DFT results

r²SCAN predicts that RbLiHfTe3 (Pnma) has a static k value of 17.
r2SCAN+rVV10 gives rock-salt lead(II) telluride a static k value of 262. Experiment gives it a static permittivity of 414 (298 K).
r²SCAN predicts that rhombohedral LN (R3c, no. 161) has a static k value of 34. In the lab, it shows a static permittivity of 28 (single crystal, 298 K, component along modulating field).
r²SCAN gives RbBe2(BO3)F2 (R32) a static k value of 5.
r2SCAN+rVV10 predicts that BaAg$_2$GeS$_4$ (I222, no. 23) has a static k value of 11.
r2SCAN+rVV10 predicts that K$_6$HgTe$_4$ (P6$_3$mc, no. 186) has a static k value of 8.
r2SCAN+rVV10 gives Cs2Bi2GeTe5 (R3m) a static k value of 82.
r2SCAN+rVV10 gives Li$_2$SiO$_3$ (lithium metasilicate) (Cmc2$_1$, no. 36) a static k value of 6. Experimentally, it has a static permittivity of 6.7 (1 kHz to 10 MHz).
r2SCAN+rVV10 gives TlCuHfSe$_3$ (Cmcm, no. 63) a static k value of 39.
r²SCAN predicts that CsAlF4 (P-62m) has a static k value of 6.
r²SCAN gives Na$_2$BeGeO$_4$ (I-4, no. 82) a static k value of 8.
r2SCAN+rVV10 gives PdGe$_2$Se$_2$S$_2$ (P2/m, no. 10) a static k value of 10.
LDA gives BaSiN$_2$ (Cmce, no. 64) a static k value of 16.
r²SCAN predicts that CuC$_4$N$_3$ (Ima2, no. 46) has a static k value of 4.
r²SCAN gives Rb$_2$Si$_3$O$_7$ (R-3m, no. 166) a static k value of 8.
r2SCAN+rVV10 predicts that Pb$_3$Te$_2$I$_2$ (C2/m, no. 12) has a static k value of 46.
r2SCAN+rVV10 gives SbSeBr (antimony selenobromide) (Pnma, no. 62) a static k value of 66.
r2SCAN+D4 gives LaOI (lanthanum oxyiodide) (P4/nmm, no. 129) a static k value of 12.
r2SCAN+rVV10 predicts that Zr5Ti9S28 (C2/m) has a static k value of 69.
r2SCAN+rVV10 gives Pb$_2$SBr$_2$ (P-3m1, no. 164) a static k value of 36.
r²SCAN predicts that K$_3$InF$_6$ (R-3, no. 148) has a static k value of 6.
r2SCAN+rVV10 predicts that LiBePdBr$_5$ (C2/m, no. 12) has a static k value of 6.
r2SCAN+rVV10 gives KBeBO3 (P21) a static k value of 6.
r²SCAN predicts that RbLu2F7 (Cmmm) has a static k value of 8.
r2SCAN+rVV10 predicts that ThOCl2 (P21/m) has a static k value of 13.
r²SCAN gives Li2BeH4 (Pmn21) a static k value of 6.
HSE gives CsPbF3 (R3c) a static k value of 16.
r²SCAN gives Cs2KScF6 (Fm-3m) a static k value of 8.
r²SCAN predicts that YCuZnP2 (P3m1) has a static k value of 25.
r²SCAN gives SrMgZn4P4 (P21/m) a static k value of 27.
r²SCAN predicts that Pb$_4$MgIn$_2$O$_8$ (P-1, no. 2) has a static k value of 17.
r²SCAN gives ZnO (zinc(II) oxide) (Pm-3n, no. 223) a static k value of 7. In experiments on ZnO (P63mc), the static permittivity is 8.84 (300 K, for longitudinal acoustic mode).